Compound; Functional; Remark; Shortest interatomic distance to Co at the top of the lowest hopping barrier [Å]; Perpendicular height at the transition state for the most favourable hop, referenced to the clean surface's highest atom [Å]; Bader charge at the saddle point for the most favorable hop [e]; Adatom local spin magnetic moment, magnitude, by Hirshfeld analysis at the saddle of the minimum-barrier hop [Bohr magnetons]
a single Cr adatom on Co(0001); RPBE; functionals disagree on its spin; 2.43; 2.02; 0.49; 4.30